Calculated properties

PET-OMat-S (machine-learned potential) predicts that the (001) face of BaNiGa₂ [Cmcm] (14.1 Å film) has a surface formation energy of 0.66 J/m2. hybrid DFT (HSE06) predicts that the (110) surface of Zr2Co3Si4 [Cmce] (4.8 Å film) (remark: doubtful: it includes the strain energy of another functional's geometry) has a surface formation energy of 2.41 J/m2. SevenNet-0 (machine-learned potential) gives the (101) surface of BeAg2I4 [I-42m] (16.7 Å film) a surface formation energy of 0.05 J/m2. hybrid DFT (HSE06) gives the (112̄0) face of Mg₂BiN [R3̄m] (8.2 Å film) (remark: doubtful: it includes the strain energy of another functional's geometry) a surface formation energy of 1.22 J/m2. SevenNet-l3i5 (machine-learned potential) gives the (001) face of Ag₂ClF₂ [Fddd] (9.5 Å film) a surface formation energy of 0.07 J/m2. DFT (LDA) gives the (100) surface of Na4InBr5 [I4/m] (4.8 Å film) (remark: doubtful: it includes the strain energy of another functional's geometry) a surface formation energy of 0.28 J/m2. DFT-PBEsol predicts that the (112̄0) face of LiYbPb [P6̄m2] (4.8 Å film) has a surface formation energy of 0.78 J/m2. hybrid DFT (HSE06) predicts that the (101) face of CaY₅Ru₄ [P4/mmm] (10.0 Å film) (remark: doubtful: it includes the strain energy of another functional's geometry) has a surface formation energy of 1.68 J/m2. DFT (r2SCAN) gives the (110) surface of NbCo2Cu [Fm-3m] (10.2 Å film) a surface formation energy of 2.62 J/m2. EAM (force field) predicts that the (010) face of Co₅PdNi₆ [Cmmm] (10.4 Å film) has a surface formation energy of 1.98 J/m2. BEEF-vdW gives the (010) face of Mg₂Y₃Au₃Zn [Amm2] (19.5 Å film) (remark: doubtful: it includes the strain energy of another functional's geometry) a surface formation energy of 1.28 J/m2. DFT (r2SCAN) predicts that the (101̄1) face of Pt₂Ag₃ [R3̄m] (4.8 Å film) has a surface formation energy of 1.49 J/m2. HISS+SOC predicts that the (010) surface of MgTe2 [Pnnm] (14.1 Å film) (remark: doubtful: it includes the strain energy of another functional's geometry) has a surface formation energy of 0.31 J/m2. WC gives the (110) face of Y₂RuCo [Fm3̄m] (7.1 Å film) (remark: doubtful: it includes the strain energy of another functional's geometry) a surface formation energy of 1.80 J/m2. DFT-PBEsol predicts that the (010) face of NaNiO₂ [P2₁/c] (6.0 Å film) has a surface formation energy of 1.10 J/m2. mBEEF predicts that the (110) face of V₂Mo [I4/mmm] (12.8 Å film) (remark: doubtful: it includes the strain energy of another functional's geometry) has a surface formation energy of 2.68 J/m2.